Simulation summary

When gaseous YCp3 (name: tris(cyclopentadienyl)yttrium) is calculated with ωB97M-V//ωB97X-D3(BJ) (remark: not checked against measurements; more diffuse functions might bind the anion more), the AEA is 0.25 eV and the E(neutral) − E(anion) at the anion's equilibrium geometry is 0.18 eV. We ran r2SCAN-D4//ωB97X-D3(BJ) on gaseous Al(O2CH) (name: (formato)aluminium) (remark: not checked against measurements; the ion is at best metastable) and found that its adiabatic EA with rearrangement of the anion is 0.29 eV and its VDE of the rearranged anion is 0.72 eV. When gaseous SiHF2I (name: difluoroiodosilane) is calculated with CCSD(T)//ωB97X-D3(BJ) (remark: not checked against measurements), the AEA is 0.41 eV and the E(neutral) − E(anion) at the anion's equilibrium geometry is 2.36 eV. We ran PBE0-D3(BJ)//ωB97X-D3(BJ) on gaseous tBuSH (name: tert-butanethiol) (remark: not checked against measurements; the ion is at best metastable) and found that its adiabatic electron affinity for forming the anion as weakly bound fragments is -0.44 eV and its vertical photodetachment energy of the anion (loosely associated fragments) is 2.42 eV. We ran B2GP-PLYP-D3(BJ)//ωB97X-D3(BJ) on gaseous BH3(thf) (name: trihydrido(tetrahydrofuran)boron) (remark: not checked against measurements; the ion is at best metastable; a dipole-bound anion wouldn't show in this basis) and found that its adiabatic electron affinity for forming the anion as weakly bound fragments is -0.56 eV. When gaseous AsPh (name: phenylarsenic) is calculated with ωB97M-V//ωB97X-D3(BJ) (remark: not checked against measurements), the AEA is 1.17 eV. We ran ωB97M-V//ωB97X-D3(BJ) on gaseous CF2CFCCF2 (remark: not checked against measurements) and found that its AEA is 2.31 eV. We ran ωB97M-V//ωB97X-D3(BJ) on gaseous EtSH (name: ethanethiol) (remark: not checked against measurements; the ion is at best metastable) and found that its adiabatic electron affinity for forming the anion as weakly bound fragments is -0.69 eV and its vertical photodetachment energy of the anion (loosely associated fragments) is 2.45 eV.